DFT results

| Compound | Symmetry | System | Functional | Remark | Total energy relative to the FM-initialised calculation [meV per Ni atom] |
|---|---|---|---|---|---|
| fcc nickel | - | without spin polarization | AM05 | doubtful: it includes the strain energy of another functional's geometry | 45.12 |
| monoclinic Ni<sub>6</sub>Pt | C2/m, no. 12 | without spin polarization | r2SCAN meta-GGA | doubtful: it includes the strain energy of another functional's geometry | 111.9 |
| monoclinic Ni<sub>3</sub>Pt | C2/m, no. 12 | without spin polarization | r2SCAN meta-GGA | doubtful: it includes the strain energy of another functional's geometry | 151.8 |
| cubic NiCdAg<sub>3</sub>Se<sub>4</sub> | P-43m, no. 215 | without spin polarization | DFT (PBEsol) | doubtful: it includes the strain energy of another functional's geometry | -15.42 |
| monoclinic Ni<sub>3</sub>Pd<sub>2</sub> | C2/m, no. 12 | without spin polarization | DFT (PBE) | - | 81.86 |
| cubic HgNiF<sub>3</sub> | Pm-3m, no. 221 | without spin polarization | BLYP+U | doubtful: it includes the strain energy of another functional's geometry | 2955 |
| hexagonal AlNiY<sub>3</sub>S<sub>7</sub> | P6<sub>3</sub>, no. 173 | without spin polarization | DFT (PBEsol) | doubtful: it includes the strain energy of another functional's geometry | 103.2 |
| Cs2Ni2Cl3I3 | Cm | no spin | DFT (PBEsol) | doubtful: it includes the strain energy of another functional's geometry | 405.2 |
| rhombohedral PtNi | R-3m, no. 166 | without spin polarization | DFT (PBEsol) | - | 50.38 |
| rhombohedral nickel carbonate (NiCO<sub>3</sub>) | R-3c, no. 167 | without spin polarization | r2SCAN+rVV10 | doubtful: it includes the strain energy of another functional's geometry | 1550 |
| monoclinic Ni<sub>2</sub>Pt | P2<sub>1</sub>/m, no. 11 | without spin polarization | WC | doubtful: it includes the strain energy of another functional's geometry | 46.78 |
| orthorhombic sodium nickel oxide (NaNiO<sub>2</sub>) | Cmcm, no. 63 | ferromagnetic (110) planes stacked antiferromagnetically | DFT-LDA | doubtful: it includes the strain energy of another functional's geometry | 19.54 |